Simulation summary

crystal	case	theory	remark	result
clean w-ZnO(10$\bar{1}$0)	ligand transfer O* + Hhfac → O-H* + hfac*, which hands hfac to a top Zn atom (originally bonded to 3 O), 1.34 nm² cell	r²SCAN+rVV10	-	length of the O–Zn bond formed in the reaction, in the product geometry 2.19 angstrom; length of the H–O bond formed in the reaction, in the product geometry 0.97 angstrom
gaseous As(SH)	name: (sulfanyl)arsenic	binary-encounter-Bethe (BEB) theory on Hartree-Fock orbitals with an ωB97M-V threshold	not checked against measurements	total electron impact ionisation cross-section at 10 eV 0.282 Å²; total electron impact ionisation cross-section at 12 eV 0.961 Å²; total electron impact ionisation cross-section at 15 eV 2.38 Å²; total electron impact ionisation cross-section at 20 eV 4.42 Å²; total electron impact ionisation cross-section at 30 eV 6.78 Å²; total electron impact ionisation cross-section at 50 eV 8.15 Å²
aqueous conversion of [TiOCl(H2O)4]⁺ (octahedral, singlet) to [TiCl(OH)2(H2O)3]⁺ (octahedral, singlet)	balanced by liquid water	ωB97M-V/SMD//B3LYP-D4 with 12 explicit outer waters and a learned potential's vibrations	not checked against measurements; unsure by about 10 kJ/mol	standard-state Gibbs free energy change (25 °C) 10.0 kJ mol⁻¹
Au (single atom) / free-standing pristine 1L 1H-MoTe$_2$	-	RPBE on r²SCAN+rVV10 geometries	the same calculation in r2SCAN+rVV10 missed its lab check	E$_{bind}$ at the most favourable binding site, free-atom reference, positive when bound 0.64 eV; energy of the transition state for crossing the sheet, with the free atom as zero 1.81 eV